Within HSE06 on r2SCAN geometries, an O atom (bonded to 3 Ga at 1.84 to 1.89 Å) (the 3rd highest in coupling of 3 such) in indium gallium oxide (amorphous, 1 In per 5 Ga) (defect-free, quenched sample 6) (remark: such values missed their lab check; a learned potential made the glass) is found to have a quadrupole coupling C_Q of ¹⁷O of 5.51 MHz.

Within LAK on r2SCAN geometries, an O atom (bonded to 4 Zn; 2.70 Å from the defect) at an O vacancy holding one H (charge -1; as H on metal; the missing O was bonded to 1 In and 3 Zn; nearest metals Zn at 1.8 Å, Zn at 2.0 Å, Zn at 2.2 Å, In at 2.7 Å and Zn at 3.0 Å) in indium zinc oxide (amorphous, 1 In per 5 Zn) (remark: such values missed their lab check; a learned potential made the glass; it may ionize in a larger cell; metals trap two of the electrons, and in HSE06 such forms are almost never as stable as charge +1; includes a lasting rearrangement of the glass) is found to have a quadrupole coupling C_Q of ¹⁷O of 3.67 MHz.